DFT results

DFT-PBEsol run on Sc2GeO4 in R-3m, 3 GPa finished: mean atomic volume = 12.3 A^3/atom